DFT results

## orthorhombic Ta2S5 [No. 59]
MACE-MPA-0 (machine-learned potential) results
remark: doubtful: it relaxed to a cell whose proportions differ from the given one's by over 8%
ΔEf: -0.69 eV atom⁻¹

## rhombohedral PbZnSe2 [No. 166]
DFT-PBE results
remark: doubtful: it includes the strain energy of another functional's geometry
ΔEf: -0.43 eV atom⁻¹

## ReGe2 [C2/m]
DFT-PBE results
ΔEf: 0.05 eV atom⁻¹
experimental value: ReGe2 (phase not stated): formation enthalpy = -8.37 kJ/mol (vapor-tension measurements)

## orthorhombic WTi2ReS8 [No. 25]
r2SCAN+rVV10 results
remark: doubtful: it includes the strain energy of another functional's geometry
ΔEf: -1.10 eV atom⁻¹

## tetragonal Dy2CoTl8 [No. 123]
DFT-PBE results
ΔEf: -0.06 eV atom⁻¹

## orthorhombic Ta3CB2 [No. 38]
MACE-MPA-0 (machine-learned potential) results
ΔEf: -0.34 eV atom⁻¹

## TmEu2Pt2Ga9 [Immm]
PBE+U results
ΔEf: -0.58 eV atom⁻¹

## monoclinic Ga6P4SbAs [No. 8]
DFT-PBEsol results
ΔEf: -0.32 eV atom⁻¹

## monoclinic HfZrMo2N4 [No. 5]
DFT-PBE results
remark: doubtful: it includes the strain energy of another functional's geometry
ΔEf: -0.98 eV atom⁻¹

## monoclinic CrSn7Ge2O20 [No. 12]
PBE+U results
ΔEf: -2.05 eV atom⁻¹

## cubic Ca6TiO8 [No. 225]
DFT-PBEsol results
ΔEf: -3.13 eV atom⁻¹

## CdSe [P3221]
DFT (LDA) results
ΔEf: -0.45 eV atom⁻¹
experimental value: CdSe (P63mc): formation enthalpy = -32.6 kcal/mol, or -0.707 eV/atom (300 K)

## rhombohedral La2Ag5Al [No. 166]
DFT-PBE results
ΔEf: -0.24 eV atom⁻¹

## triclinic ZrTiSi2O8 [No. 1]
MACE-MPA-0 (machine-learned potential) results
ΔEf: -3.07 eV atom⁻¹

## cubic CuPtInPb [No. 216]
PET-OMat-S (machine-learned potential) results
ΔEf: 0.02 eV atom⁻¹

## monoclinic Ni3Sn2Bi2 [No. 8]
RPBE results
remark: doubtful: it includes the strain energy of another functional's geometry
ΔEf: -0.03 eV atom⁻¹